{"compound": "MnTiF6·6H2O", "space_group": "R-3", "method": "r²SCAN+U+rVV10 shifted to the HSE06 gap", "lowest photon energy with direct absorption coefficient α_dir ≥ 1 μm⁻¹ [eV]": 3.19, "calculated absorption edge offset above E_g [eV]": 0.01, "lowest photon energy with direct absorption coefficient α_dir ≥ 10 μm⁻¹ [eV]": 7.30, "direct absorption coefficient at 589 nm [per μm]": 0.00, "η_max of an ideal 0.5 μm thick solar cell (direct transitions only) [%]": 0.8}